Simulation summary

ZnGa4Se5 (space group Cmcm) by HSE06+D3 -> formation energy per atom -0.63 eV atom⁻¹
Sn3TiO8 (space group Immm) by Boltzmann equation in the hybrid HSE06 -> proportion of lattice thermal conductivity due to interband phonon tunnelling at 300 K (Boltzmann transport, HSE06) 2.02 %, ratio of maximum to minimum directional lattice thermal conductivity at 300 K from the Boltzmann transport equation with HSE06 1.50, lattice contribution to the thermal conductivity at 300 K, minimized over direction (Boltzmann equation, HSE06 hybrid functional) 17.27 W/(m K), average frequency-normalised phonon broadening at 300 K at the HSE06 level 1.4 %, orientationally averaged κ_ph at T = 300 K from the BTE with HSE06 force constants 20.95 W/(m K)
Ge7Si (space group P63mc) by r²SCANh -> volume per atom 22.2 Å^3/atom
In5As3P2 (space group R3m) by r²SCAN+rVV10 -> volume per atom 27.0 Å^3/atom